- Zn6Hg2S6TeSe [Imm2], -0.8% biaxial strain in the (001) plane: HSE06 hybrid DFT calculated band gap 1.61 eV